Calculations on stishovite (SiO2) (space group #136) (-3.6% strain along the [110] axis, no transverse cell relaxation) with non-SCC DFTB (tight binding) yield an energy relative to the unstrained structure of 24.13 meV/atom and a uniaxial stress σ (positive in tension) of -30.39 GPa.
With SevenNet-0 (machine-learned potential), we obtain for LiAsO3 (space group R-3c) (+0.5% biaxial strain in the (0001) plane) an energy relative to the unstrained structure of 0.282 meV/atom and an average in-plane stress (σxx + σyy)/2 (tensile > 0) of 0.747 GPa.
Calculations on C3Si2 (space group R3m) (+1.5% biaxial strain in the (0001) plane, other dimensions held) with MEAM (force field) yield an energy relative to the unstrained structure of 5.977 meV/atom and an average in-plane stress (σxx + σyy)/2 (tensile > 0) of 6.946 GPa.
Calculations on ordered Mg0.5Zn0.5O (space group #156) (-3% uniaxial deformation along [0001]) with PET-MAD-S 1.6 (machine-learned potential) yield an energy relative to the unstrained structure of 2.932 meV/atom and a uniaxial stress σ (positive in tension) of -2.388 GPa.
Calculations on SnWO5 (space group #38) (biaxial ε∥ = -2%, (010) plane) with MACE-MPA-0 (machine-learned potential) yield an energy relative to the unstrained structure of 15.28 meV/atom and an average in-plane stress (σxx + σyy)/2 (tensile > 0) of -8.841 GPa.
Calculations on PtNi3Al4 (space group P4/mmm) (+2.4% biaxial strain in the (001) plane, other dimensions held) with revPBE (remark: doubtful: it includes the strain energy of another functional's geometry) yield an energy relative to the unstrained structure of 3.997 meV/atom.
Calculations on RbC8 (space group P6/mmm) (-2% biaxial strain in the (0001) plane) with PBE+D3 (remark: doubtful) yield an energy relative to the unstrained structure of 23.01 meV/atom.
With PET-MAD-S 1.6 (machine-learned potential), we obtain for ordered Si0.5Sn0.5 (space group #51) (biaxial ε∥ = -1.2%, (100) plane) an energy relative to the unstrained structure of 2.787 meV/atom and an average in-plane stress (σxx + σyy)/2 (tensile > 0) of -1.383 GPa.
With LDA, we obtain for Al2PAs (space group R3m) (-1.2% biaxial strain in the (0001) plane) an energy relative to the unstrained structure of 3.497 meV/atom and an average in-plane stress (σxx + σyy)/2 (tensile > 0) of -2.226 GPa.
Calculations on Ni4SiGe3 (space group Pmn21) (+1.5% uniaxial strain along [001]) with LDA (remark: doubtful) yield an energy relative to the unstrained structure of 1.282 meV/atom.
Calculations on AlIn2GaN2As2 (space group #3) (-0.8% uniaxial deformation along [010]) with MACE-MPA-0 (machine-learned potential) yield an energy relative to the unstrained structure of 0.212 meV/atom and a uniaxial stress σ (positive in tension) of -0.449 GPa.
With PET-OMAD-S+D3(BJ) (machine-learned potential), we obtain for ordered Mg0.625Zn0.375O (space group #160) (biaxial ε∥ = -0.75%, (0001) plane) an energy relative to the unstrained structure of 1.291 meV/atom and an average in-plane stress (σxx + σyy)/2 (tensile > 0) of -2.983 GPa.
With MACE-MPA-0+D3(BJ) (machine-learned potential), we obtain for Mo2SSe2Te (space group P3m1) (-1.6% biaxial strain in the (0001) plane) an energy relative to the unstrained structure of 6.581 meV/atom and an average in-plane stress (σxx + σyy)/2 (tensile > 0) of -3.353 GPa.
Calculations on Tl2SnTe3 (space group C2/m) (-2.4% biaxial strain in the (001) plane) with rev-vdW-DF2 yield an energy relative to the unstrained structure of 6.134 meV/atom and an average in-plane stress (σxx + σyy)/2 (tensile > 0) of -1.163 GPa.
With vdW-DF-C09, we obtain for a 2D form of P (isotropic in-plane strain of -1.6%) an energy relative to the unstrained structure of 5.780 meV/atom and a mean normal membrane stress (tension positive) of -1.547 N/m.
Calculations on MgBeO2 (space group #156) (+1.5% strain along the [1-100] axis, no transverse cell relaxation) with LDA yield an energy relative to the unstrained structure of 1.417 meV/atom and a uniaxial stress σ (positive in tension) of 3.238 GPa.